Simulation summary

We ran rev-vdW-DF2 on the reaction Mo(CH3NCH2)(N(CH3)2)3* → Mo(N(CH3)2)3* + CH3NCH2* on Mo(321) (remark: this method missed its lab check) and found that its transition-state energy relative to the adsorbed reactant is 0.32 eV. When the gas-phase dissociation W(CF3)F5⁺ (rearranged) → WF5⁺ + CF3 is calculated with ωB97M-V//ωB97X-D3(BJ) (remark: not checked against measurements), the E_diss at 0 K is 1.74 eV. When gaseous SnH3(NCO) (name: trihydrido(isocyanato)tin) is calculated with binary-encounter-Bethe (BEB) theory on Hartree-Fock orbitals with an ωB97M-V threshold (remark: not checked against measurements), the total electron-impact ionization cross section Q_ion(100 eV) is 8.48 Å², the total electron-impact ionization cross section Q_ion(200 eV) is 6.81 Å², the total electron-impact ionization cross section Q_ion(500 eV) is 4.04 Å² and the total electron-impact ionization cross section Q_ion(1000 eV) is 2.46 Å². We ran B3LYP-D4/C-PCM on the first transition state in the aqueous cleavage of the Si-Si bond of SiH(OH)2-SiH3 (a cluster model of silicon) by HF (3 further explicit waters, etchant at 1 mol/L, associative path; at this point: Si-F forms and H transfer) and found that its Si–Si distance to the leaving group is 2.343 Å, its abs(ν_imag) is 139 cm-1, its incipient Si–F bond length is 2.206 Å and its bond angle between the attacking and departing groups is 78 °. When an O atom (bonded to 2 Hf at 2.10 to 2.20 Å and 2 Ti at 2.23 to 2.41 Å; 2.3 Å from the defect's centre; 1.5 Å into the orthorhombic Hf0.5Zr0.5O2 from the electrode's outer plane that the polarization points towards) at a Ti vacancy (in the electrode's outer plane that the polarization points towards) in a stack of o-phase Hf₀.₅Zr₀.₅O₂ MIM stack (TiN(111) electrodes, O excess of 5.6 atoms nm⁻²) is calculated with r2SCAN ΔSCF (remark: atoms' shifts narrowly missed their lab check; one small model of the interface; the oxide has a head-to-head domain wall), the defect-induced shift in the O 1s binding energy of the same atom is -0.48 eV. We ran RPBE//r2SCAN+rVV10 on the reaction nPrCOOH → C4H7O2* + H* (by O-H scission, with the H going to the surface's N; nPrCOOH = butanoic acid) on pristine TiN(100) (1.16 nm² surface unit cell) (remark: not checked against measurements) and found that its reaction energy to the adsorbed products, relative to the separated reactants is -0.64 eV. When the etch step (*Si)(*SiH)2SiH + HBr(g) → (*Si)(*SiH)2SiBr + H2(g) (HBr replacing H) on Si(110):H (1 H per top Si) (1.25 nm² supercell) is calculated with HSE06-D3(BJ)//r2SCAN+rVV10 (remark: its k-points omit Γ, so the gap may be too wide), the calculated gap between the highest occupied and lowest unoccupied levels of the thin slab before reaction, including surface states is 2.51 eV, the highest occupied level of the slab relative to the vacuum level before reaction is -5.54 eV, the position of the slab's lowest empty level prior to reaction, with the vacuum level set to zero is -3.03 eV, the calculated E_gap (thin slab, incl. surface states, TS) is 2.39 eV, the calculated thin-slab band gap including surface states after the reaction step and removal of any gaseous product is 2.51 eV and the E_HOMO − E_vac of the slab (after the step, any gaseous product desorbed) is -5.71 eV. When YZnSn₂ (P4/nmm, no. 129) (crystal structure from r2SCAN) is calculated with r2SCAN meta-GGA, the mean Fermi velocity v_F is 8.54 ×10⁵ m/s. We ran r2SCAN with HSE06 band edges on N in an interstitial position (Nᵢ) in ordered Hf₀.₅Zr₀.₅O₂ (Cmmm, no. 65) (remark: a lower state may be missing; a further charge may be stable) and found that its highest stable defect charge state is 3 e and its q_min (lowest stable charge state) is -3 e. We ran ωB97M-V on the gas-phase reaction Sc(iPr-amd)3 + H2O → Sc(OH)(iPr-amd)2 + HiPr-amd (iPr-amd: N,N'-diisopropylacetamidinato) (remark: not checked against measurements; the saddle lies below the separated products; the reactants first form a complex; the barrier from the reactants' complex may be much higher) and found that its ΔH^‡ at 298 K for one step, referenced to isolated reactants is -15.3 kJ mol⁻¹, its one-step Gibbs activation energy at 298 K and 1 bar with respect to the free reactants is 41 kJ mol⁻¹, its one-step Gibbs activation energy at 500 K and 1 bar with respect to the free reactants is 77 kJ mol⁻¹, its one-step Gibbs activation energy at 700 K and 1 bar with respect to the free reactants is 112 kJ mol⁻¹ and its entropy of the transition state relative to the separated reactants at 298 K and 1 bar, single step is -190 J/(mol K). We ran LC-ωPBE + transition-state theory with a kT/h prefactor on a Si dangling bond (backed by three O) near the interface of SiO2 on Si(001) (model 2) (2.6 Å into the amorphous SiO2 from interface 1, total charge 0, reaction: Si• + NH3 → Si-NH2 + H) (remark: one path at one site in one model; the released atom ends up bonded, not free; an end point may not be fully relaxed; a higher saddle may be missing; more than one step, with one saddle converged; not checked against measurements) and found that its lg(k_f/s⁻¹), ZPE-corrected, at 125 °C is 7.1 and its lg(k_f/s⁻¹), ZPE-corrected, at 400 °C is 9.7. We ran r2SCAN+rVV10//rev-vdW-DF2 on the reaction AlH2(Cp)* → AlH(Cp)* + H* on Al-terminated θ-CuAl2(001) (remark: this method puts whole depositions too far uphill) and found that its Δ_rE for separately adsorbed species is 0.34 eV. When CH₃CH₂OH* dissociation to CH₃CH₂O* and H* on the Ru(0001) surface at a Cp precoverage of 1.9 nm⁻² (1.59 nm² surface supercell) is calculated with RPBE//rev-vdW-DF2 (remark: the clean surface's cell may differ in width), the coverage-induced shift of the transition-state energy from its clean-surface value, both relative to the gas phase is 0.07 eV. When the aqueous cleavage of the Si-Si bond of SiH2-SiH2 in the ring SiH2(SiH2)3 (a cluster model of amorphous silicon) by HF (3 added explicit waters, c(etchant) = 1 mol/L, associative path instead of the lowest path located) is calculated with ωB97M-V/C-PCM//B3LYP-D4 (remark: this method missed its lab check), the maximum Gibbs energy rise from the reactants or any minimum to a later transition state at 25 °C is 101.9 kJ mol⁻¹. We ran rev-vdW-DF2 on the reaction Rh(hfac)(CO)2* + O* → Rh(CF3C(O)CC(CF3)O)(CO)2* + OH* on Rh(211) (hfac: hexafluoroacetylacetonate) (remark: this method missed its lab check) and found that its E_TS − E_IS, with the reactants adsorbed separately as the initial state is 1.99 eV. When a surface O atom (bonded to H, and to Si of the adsorbate; donating an H bond to O; 0.8 Å above the adsorbate-free surface's top heavy atom) beside intact adsorbed SiCl4 on OH-terminated MgO(111) with a bridging OH density of 13.1 nm⁻² (adsorbed at an areal density of 1.09/nm²) is calculated with HSE06 ΔSCF on r2SCAN+rVV10 geometries (remark: its lab check passed, but had no case like this; a bond of the surface opens), the O 1s XPS peak position on a binding-energy scale zeroed at the adsorbate-free surface's vacuum level and calibrated with one measured line is 535.28 eV and the O 1s relative binding energy (substrate line set to zero) is 3.20 eV. When LiPtGa2 (Fm-3m) ((110) top surface, current in that plane and perpendicular to [1-10], single crystal with fully diffuse surfaces) is calculated with r2SCAN + a Boltzmann size-effect model (remark: not checked against measurements; its bulk resistivity comes from a calculation that missed its lab check), the electrical resistivity at T = 295 K for a square cross-section interconnect line with 5 nm width is 31.1 μΩ cm, the electrical resistivity at T = 295 K for a square cross-section interconnect line with 10 nm width is 21.2 μΩ cm and the electrical resistivity at T = 295 K for a square cross-section interconnect line with 20 nm width is 15.8 μΩ cm. When gaseous SiMe3(OMe) (name: methoxytrimethylsilane) is calculated with ωB97M-V//ωB97X-D3(BJ), the proportion of O 2p character in the vertically ionised molecular orbital is 46 %, the proportion of C 2p character in the vertically ionised molecular orbital is 36 %, the proportion of H 1s character in the vertically ionised molecular orbital is 10 % and the root-mean-square (RMS) radius of the orbital from which the electron is removed in vertical ionization is 1.9 Å. We ran r2SCAN+rVV10//rev-vdW-DF2 on the reaction SiCl2OCH3* → CH3O* + SiCl2* on Si-terminated NbSi2(10-12) (remark: not checked against measurements) and found that its Δ_rE for separately adsorbed species is 0.17 eV. When an In atom (bonded to 4 O; to 5 O without the defect; 2.58 Å from the defect) at an O vacancy holding one H (charge +1; as H on metal; the missing O was bonded to 4 In; nearest metals In at 2.0 Å, In at 2.5 Å, In at 2.6 Å, In at 3.0 Å and In at 3.7 Å) in a-In₂O₃ is calculated with LAK on r2SCAN geometries (remark: such values missed their lab check, which had only other elements; a learned potential made the glass), the ¹¹⁵In quadrupole coupling C_Q (eQV_zz/h) is -303 MHz. We ran r2SCAN+rVV10 on fluorinated monoclinic ZrO₂(001) at 7.5 bridging F per square nanometre, following adsorption of 1.9 HF per square nanometre (surface unit cell of 1.07 nm²) and found that its valence-band maximum (VBM) of the upper half-slab on the absolute vacuum scale is -8.52 eV and its E_LUMO − E_vac for the upper half of the slab is -4.02 eV. We ran HSE06 + Boltzmann transport with a constant mean free path on Li5Tl2 (R-3m) (r2SCAN structure) (remark: the same calculation in r2SCAN missed its lab check) and found that its apparent carrier conc. n_Hall at 295 K (from magnitude of avg. R_H) is 6.14 ×10²² cm⁻³ and its Hall mobility at 295 K divided by the mean free path in nm is 0.795 cm² V⁻¹ s⁻¹. When gaseous SnMeI2 (name: diiodo(methyl)tin) is calculated with ωB97M-V//ωB97X-D3(BJ), the Sn 5p contribution to the orbital occupied by the extra electron at the optimized anion geometry is 32 %, the I 5p contribution to the orbital occupied by the extra electron at the optimized anion geometry is 28 %, the Sn 5s contribution to the orbital occupied by the extra electron at the optimized anion geometry is 22 %, the C 2p contribution to the orbital occupied by the extra electron at the optimized anion geometry is 12 % and the √⟨r²⟩ of the excess-electron orbital at the anion's equilibrium structure is 2.4 Å. When vapor-phase SiCl₂ insertion into a bond of PtCl₂(CO)₂ producing Pt(SiCl₃)Cl(CO)₂ is calculated with ωB97X-D3(BJ), the interatomic distance of the former Pt–Cl bond in the product is 3.59 Å, the product Mayer bond order for the broken platinum–chlorine bond is 0.03, the r_Pt–Si (new bond, product geometry) is 2.31 Å, the Mayer bond order of the new Pt-Si bond in the product is 0.91, the r_Si–Cl (new bond, product geometry) is 2.05 Å and the Mayer bond order of the new Si-Cl bond in the product is 1.18.